DFT results

crystal, space group, system, method, remark, result, measured
alpha-quartz GeO2, P3221, -, DFT-HSE06, -, computed band gap Eg 5.5 eV, "band gap 6.6 eV (hexagonal, quartz type)"
BiScSr2O6, R-3, "(11-20) face, 8.7-Å-thick slab", DFT-HSE06, -, computed smallest direct gap 2.756 eV, -
AuBa2O2F, R-3m, -, DFT-r2SCAN, -, average volume per atom 22 A^3/atom, -
Ti2Zr2Se5Te3, P1, -, r2SCAN+D3(BJ), -, N(E) within ~0.4 eV of EF 0.337 states/eV per atom, -
Cu5Ag2Ni, Pmmm, -, TM, -, N(E) within ~0.4 eV of EF 0.445 states/eV per atom, -
orthorhombic perovskite GaYO3, -, "Cd_Y defect, 1 out of 8", DFT-PBEsol, -, total spin moment per cell 0.968 μB; max. atomic spin moment ms 0.137 μB, -
Cr2GdSi2, I4/mmm, "(1 0 0) face, 5.7-Å-thick slab", DFT-r2SCAN, doubtful, E_vac − EF 4.1 eV, -
thortveitite-type Y2Si2O7, -, "Na_Y defect, 1 out of 6", DFT-r2SCAN, -, a-axis length 6.829 Å; b 9.142 Å; c-axis length 4.789 Å; average bond length at the dopant site (6 nearest neighbors) 2.453 Å; relative variation of the volume per atom 1.982 %, -
NiFeMn2, I-4m2, -, DFT-PBEsol, doubtful, N(E) within ~0.2 eV of EF 0.871 states/eV per atom; mean Fermi speed 2.850 10⁵ m/s; spin polarization ratio near the Fermi energy 5.36 %; Hill-averaged shear modulus GH 128.1 GPa; polycrystalline Young's modulus (Hill) 311.4 GPa; c11 296.5 GPa, -
Ni8Y3Mg, Cm, "V_Y^0 defect (next to 3 Mg, 12 Ni and 1 Y), calculated in a cell of 36 atoms", DFT-PBEsol, doubtful: it relaxed to a cell whose proportions differ from the given one's by over 8%, N(E) within ~0.4 eV of EF 0.884 states/eV per atom, -
HgMgSe2, Cm, -, DFT-HSE06, -, computed band gap Eg 1.5 eV, -
Zn3Ca2Sr2, R-3m, "V_Zn^0 defect (11-fold site), calculated in a cell of 28 atoms", DFT-PBEsol, -, N(E) within ~0.4 eV of EF 0.842 states/eV per atom, -
Al2NiNb, P4/mmm, "(1 1 0) face, 10.1-Å-thick slab", r2SCAN-L, doubtful: it includes the strain energy of another functional's geometry, surface energy γ 1.8 J/m2, -
SnCuAuAg, P3m1, -, DFT-PBEsol, without LO-TO splitting, top zone-centre optical mode 241 cm⁻¹, -
Zn3Y, Pnma, "(0 0 1) face, 5.0-Å-thick slab", DFT (LDA), -, N(E) within ~0.2 eV of EF 0.953 states/eV per atom, -
NiRuSrSi2, I-4m2, -, DFT-HSE06, -, computed band gap Eg 0.0 eV, -
CuRhCa3, Pmmn, "(0 0 1) face, 19.4-Å-thick slab", optB88-vdW, doubtful, N(E) within ~0.2 eV of EF 0.485 states/eV per atom, -
Pd2LaMg2, I4/mmm, "(1 0 0) face, 10.3-Å-thick slab", vdW-DF3-opt2, -, E_vac − EF 3.7 eV, -
Rh3RuOs2Ba3P6, F222, -, DFT-HSE06, -, computed band gap Eg 0.0 eV, -
tetragonal scheelite VBiO4, -, "Ru_V defect, 1 out of 4", DD-r2SCANH, "doubtful: the moment doesn't fit the electron count, so bands are partly filled on this k-mesh", computed largest gap near EF 0.846 eV; computed E_gap (HOMO-LUMO) 0.000 eV; total spin moment per cell 2 μB; max. atomic spin moment ms 1.416 μB, -
SnGaTe, R-3m, "freestanding sheet, 2-layer-thick film", DFT (LDA), -, cleaving energy 0.2 J/m2, -
La6CN2, P-1, "(1 0 0) face, 10.7-Å-thick slab", DFT-r2SCAN, doubtful: it includes the strain energy of another functional's geometry, surface energy γ 0.8 J/m2, -
VO3, C2/m, "Cl_O defect (site 4 of 6), 1 out of 24", r2SCAN+D3(BJ), -, total spin moment per cell 5 μB; max. atomic spin moment ms 0.832 μB, -
Ga2Ag4LaCa5, Cmmm, closely spaced impurity pair, DFT-PBEsol, doubtful, pairwise interaction energy ΔE_int (positive = repulsive) 0.006 eV, -
NiPtCoFe, I-4m2, "Ni_Co^0 defect, 32 atoms per supercell, pure elements as reference", DFT-PBEsol, -, E_f -0.1 eV, -
PbCdSn2Se2S2, C2/m, -, DFT-r2SCAN, -, electron effective mass 0.22 m_e, -
AgAu3, P63/mmc, "V_Ag^0 defect, calculated in a cell of 24 atoms", DFT-r2SCAN, doubtful, N(E) within ~0.4 eV of EF 0.242 states/eV per atom, -
Hg2SiTe4, I-42m, "V_Hg^0 defect, 35 atoms per supercell, pure elements as reference", r2SCAN+D4, doubtful: it includes the strain energy of another functional's geometry, E_f 1.7 eV, -
Hf2Y2N3, C2/m, "(0 0 1) face, 5.5-Å-thick slab", DFT-HSE06, -, computed band gap Eg 0.0 eV, -
Sr2GeO4, I4/mmm, -, MACE-MPA-0 (machine-learned potential), -, average volume per atom 13 A^3/atom, -
TiZrS2Se2, P2/m, "freestanding sheet, 2-layer-thick film", LDA (VWN), -, N(E) within ~0.2 eV of EF 0.123 states/eV per atom, -
Mn6ScGe6, P6/mmm, "Sb_Ge defect (site 3 of 3), 1 out of 18", DFT-PBEsol, -, N(E) within ~0.4 eV of EF 0.572 states/eV per atom; spin polarization ratio near the Fermi energy 7.54 %; total spin moment per cell 33.23 μB; max. atomic spin moment ms 1.995 μB, -